Computed values

Crystal  Symmetry  System  expt.  Theory  Result
LuVO3 perovskite  -  -  -  r2SCAN  density 8.36 g/cm^3; energy relative to competing phases -13 meV per atom; cohesive energy 6.77 eV atom⁻¹
Ti3Re2Ag  P4/mmm  -  -  r²SCAN+rVV10  density 11.03 g/cm^3; energy relative to competing phases 17 meV per atom; cohesive energy 5.97 eV atom⁻¹; N(EF) 0.77 per eV per atom
Er7Ni2Te2  Imm2  -  -  r²SCAN+rVV10  density 9.29 g/cm^3; energy relative to competing phases -6 meV per atom; N(EF) 0.68 per eV per atom
Sc31VAg32  Im-3m  -  -  r2SCAN  density 6.41 g/cm^3; energy relative to competing phases 15 meV per atom; cohesive energy 3.71 eV atom⁻¹; N(EF) 0.70 per eV per atom
NaDySe2  R-3m  -  -  r²SCAN+rVV10  density 5.70 g/cm^3; energy relative to competing phases -150 meV per atom
Ag2InGaO4  P2/m  -  -  r²SCAN+rVV10  density 7.32 g/cm^3; energy relative to competing phases 27 meV per atom; cohesive energy 4.27 eV atom⁻¹
Hf8ON2  C2/m  -  -  r²SCAN+rVV10  density 13.40 g/cm^3; energy relative to competing phases 26 meV per atom; cohesive energy 7.30 eV atom⁻¹; N(EF) 0.42 per eV per atom
CsMo3Cl7  P-31c  -  -  r²SCAN+U+rVV10  density 3.80 g/cm^3; energy relative to competing phases 272 meV per atom
Al2SiTe  I-42d  -  -  r²SCAN+rVV10  density 3.32 g/cm^3; energy relative to competing phases 42 meV per atom; cohesive energy 3.88 eV atom⁻¹
Ag3PS4 (silver tetrathiophosphate)  Pmn2_1  -  -  r2SCAN  density 4.66 g/cm^3; energy relative to competing phases -21 meV per atom; cohesive energy 3.24 eV atom⁻¹
Ta2Nb5Co6  R-3m  -  -  r2SCAN  density 10.51 g/cm^3; energy relative to competing phases 48 meV per atom; cohesive energy 5.98 eV atom⁻¹; N(EF) 0.90 per eV per atom
ScTa4C4  I4/m  -  -  r2SCAN  density 12.03 g/cm^3; energy relative to competing phases 0 meV per atom; cohesive energy 8.15 eV atom⁻¹; N(EF) 0.18 per eV per atom
SrCo2(AsO4)2  I4_1cd  -  -  r²SCAN+U  density 5.11 g/cm^3; energy relative to competing phases -14 meV per atom
Pt  Pm-3m  no spin  Pt (Fm-3m): cohesive energy = 5.85 eV per atom (298 K); Pt (fcc, Fm-3m): density = 21.46 g/cm³ (298 K, X-ray density)  r2SCAN  density 20.82 g/cm^3; cohesive energy 5.66 eV atom⁻¹; N(EF) 1.668 per eV per atom
Ag32Sn7WSe32  Cm  -  -  r²SCAN+rVV10  density 6.67 g/cm^3; energy relative to competing phases 59 meV per atom; cohesive energy 3.24 eV atom⁻¹
Sr3B2S6  C2/c  -  -  r2SCAN  density 3.07 g/cm^3; energy relative to competing phases -17 meV per atom; cohesive energy 4.84 eV atom⁻¹
NbB3  C2/c  -  -  r²SCAN+rVV10  density 6.04 g/cm^3; energy relative to competing phases 88 meV per atom; cohesive energy 6.95 eV atom⁻¹; N(EF) 0.21 per eV per atom
Ta3Te2  I4/mmm  -  -  r²SCAN+rVV10  density 11.86 g/cm^3; energy relative to competing phases 16 meV per atom; cohesive energy 6.29 eV atom⁻¹; N(EF) 0.45 per eV per atom
Sr24Ca7SnO32  R3m  -  -  PBE0  density 4.74 g/cm^3; energy relative to competing phases 47 meV per atom
Rb2Bi4Se7  P2_1/m  -  -  r²SCAN+rVV10  density 6.26 g/cm^3; energy relative to competing phases 3 meV per atom; cohesive energy 3.11 eV atom⁻¹
Zr5Sn5O14  P1  -  -  r²SCAN+U+rVV10  density 5.87 g/cm^3; energy relative to competing phases 275 meV per atom
Hf4BN2  C2/m  -  -  r2SCAN  density 12.70 g/cm^3; energy relative to competing phases 61 meV per atom; cohesive energy 7.22 eV atom⁻¹; N(EF) 0.30 per eV per atom
Rb2Li2SiO4  P-1  -  -  r2SCAN  density 3.60 g/cm^3; energy relative to competing phases -18 meV per atom; cohesive energy 4.69 eV atom⁻¹
MgPd2  Fd-3m  -  -  r2SCAN  density 7.76 g/cm^3; cohesive energy 3.70 eV atom⁻¹; N(EF) 0.579 per eV per atom
SrPd2Zn2  I4/mmm  -  -  r2SCAN  density 7.20 g/cm^3; energy relative to competing phases 49 meV per atom; cohesive energy 3.14 eV atom⁻¹; N(EF) 0.30 per eV per atom
sulvanite-type Cu3VTe4  P-43m  -  -  r2SCAN  density 6.06 g/cm^3; cohesive energy 3.48 eV atom⁻¹
ZrFe3Ge2  P6/mmm  -  -  r2SCAN  density 7.66 g/cm^3; energy relative to competing phases 85 meV per atom; cohesive energy 4.84 eV atom⁻¹; N(EF) 0.24 per eV per atom
AgCuCdSiSe4  Pc  -  -  r2SCAN  density 5.45 g/cm^3; energy relative to competing phases 5 meV per atom; cohesive energy 3.29 eV atom⁻¹
Zr6ZnTe2  P-62m  -  -  r2SCAN  density 7.34 g/cm^3; energy relative to competing phases -40 meV per atom; cohesive energy 5.08 eV atom⁻¹; N(EF) 0.41 per eV per atom
alpha-antimony tritelluride  -  -  density = 6.488 g/cm³  rev-vdW-DF2  density 6.35 g/cm^3; energy relative to competing phases -31 meV per atom; N(EF) 0.00 per eV per atom
Cu6ZnGe  Pmm2  -  -  r2SCAN  density 8.90 g/cm^3; energy relative to competing phases 10 meV per atom; cohesive energy 3.62 eV atom⁻¹; N(EF) 0.29 per eV per atom
Sc2C (discandium carbide)  P-3m1  -  -  r²SCAN+D4  density 3.16 g/cm^3; energy relative to competing phases 27 meV per atom; N(EF) 0.44 per eV per atom